Simulation summary

formula, case, method, remark, mean net atomic charge (Bader) of added H with 3 Ag neighbors [e], mean H-Ag bond length for added H bonded to 3 Ag [Å]
Ag(111) + 20.8 H/nm² (adsorbed on the bare surface), 0.86 nm² slab cell, r²SCAN+rVV10, "a rebuilt layer, which a real surface needn't reach", -0.23, 1.867